Br4LiTl (space group P21/c) by r2SCAN+rVV10 -> bulk modulus 14 GPa